Simulation summary

With PET-MAD-S 1.6 (machine-learned potential), we obtain for rhombohedral HfTaV₄ intermetallic (R-3m) an atomic volume of 16 Å3/atom.